DFT results

formula, symmetry, functional, remark, result
TiAgAl, P63/mmc, EAM (force field), -, bulk modulus K 97 GPa
Co4N3, I4/mmm, SevenNet-l3i5 (machine-learned potential), without LO-TO splitting, highest Γ-point phonon frequency 360 cm-1